Simulation summary

RPBE gives Cl on Se's site next to a vacancy of Se in 2H-WSe2 (P63/mmc) (2H polytype, at the measured lattice, charge 0, C1 symmetry) an average Cl–W bond length over 3 bonds to the defect Cl of 2.439 Å.